First-principles data

reaction Ru(CH2CHCH2)2(cod)* → Ru(CH2CHCH2)2* + cod* on Ru(0001) precovered with 1.9 CH2CHCH2 per nm², 1.59 nm² cell, cod: 1,5-cyclooctadiene by RPBE//rev-vdW-DF2 (remark: DFT didn't follow the whole path; the saddle is mainly another motion than the bond's breaking; the reactant is unbound in this method, so this means little) -> ETS − EIS, with the adsorbed reactant as initial state 2.61 eV
amorphous ternary oxide containing gallium and zinc in a mole ratio of 1 to 5, O atom (bonded to 4 Zn; 3.33 Å from the defect) at interstitial H (charge -1; as a hydroxyl; nearest metals Zn at 2.5 Å, Zn at 2.6 Å, Zn at 2.7 Å, Zn at 2.8 Å and Zn at 2.9 Å) by HSE06 on r²SCAN geometries (remark: such values missed their lab check; a learned potential made the glass; metals trap two of the electrons, and in HSE06 such forms are almost never as stable as charge +1; includes a lasting rearrangement of the glass) -> ¹⁷O C_Q 1.38 MHz
bare β-Ga2O3 (010) surface, surface O atom (bonded to Ga, and to C of the adsorbate; 0.4 Å above the adsorbate-free surface's top heavy atom) beside intact adsorbed hexafluoroacetylacetone (enol), coverage = 0.73/nm2 by r²SCAN+rVV10 (remark: the surface is metastable, as it has a lower form; at best metastable, as a reacted form is lower; a bond of the surface opens) -> d_O-Ga 1.86 Å, distance from surface O to the bonded C atom of the adsorbate 1.38 Å
amorphous ternary oxide containing gallium and zinc in a mole ratio of 5 to 1, O atom (bonded to 3 Ga; 2.95 Å from the defect) at an O vacancy holding one H (charge +1; as H on metal; the missing O was bonded to 2 Ga and 1 Zn; nearest metals Ga at 1.7 Å, Zn at 2.0 Å, Ga at 2.5 Å, Ga at 2.8 Å and Ga at 3.2 Å) by r²SCAN (remark: such values missed their lab check; a learned potential made the glass) -> ¹⁷O C_Q 5.35 MHz, EFG asymmetry parameter η 0.22
HfO2 (space group Pca2_1), oxygen–hydrogen defect pair (O_i–H_i), q = -3, point group C1 by r²SCAN -> smallest bond length r(H–Hf) at the defect centre (96-site cell, one-point Brillouin-zone sampling) 1.913 Å, mean bond length d_O–Hf from the defect O to its 3 nearest Hf atoms (96-atom host supercell, 1×1×1 k-mesh) 2.065 Å, net spin magnetic moment 0 Bohr magnetons
InGaZnO4 (R3m) with Ce on 6.25% of the Ga sites (7.7×10²⁰ cm⁻³), crystal with Ga and Zn in separate layers, periodic array of neutral dopants, at the undoped r2SCAN lattice, no spin-orbit coupling by r²SCAN (remark: not checked against measurements; its carriers are neither clearly free nor bound) -> mean energy of the minority-spin Ce f level in the conduction band (above the valence band edge) 3.67 eV, bottom of the minority-spin Ce f level in the conduction band (above the valence band edge) 3.40 eV, top of the minority-spin Ce f level in the conduction band (above the valence band edge) 4.15 eV, filling of the minority-spin Ce f level in the conduction band 0.0 %, share on Ce of the minority-spin Ce f level in the conduction band 88 %
H-covered Rh(100) at a coverage of 7.0 H atoms/nm², starting from the clean surface, 1.15 nm² supercell by r²SCAN+rVV10 (remark: its electronic state is in doubt) -> mean Bader charge before modification of surface Rh bonded to 2 H of the added atoms -0.04 e, mean Bader charge of surface Rh bonded to 2 added H, after modification 0.09 e, mean interatomic distance, prior to modification, along the Rh–Rh back bonds that stay intact, for surface Rh binding 2 added H 2.650 Å, mean interatomic distance along intact Rh–Rh back bonds in the modified surface, for surface Rh binding 2 added H 2.667 Å
α-quartz SiO2(0001) with 9.7 geminal silanols per nm², ordered monolayer of the silanetriol C6H3F5O3Si (O-H* + R-Si(OH)3 → O-Si(OH)2R* + H2O, R = pentafluorophenyl), 3.25 molecules per nm², 2 per cell by BEEF-vdW on rev-vdW-DF2 geometries (remark: this kind of calculation missed its lab check; such changes were mostly too negative; the silanes aren't cross-linked; includes a rearrangement of the surface) -> coating-induced work function change Δφ from the vacuum level shift under flat-band conditions 0.36 eV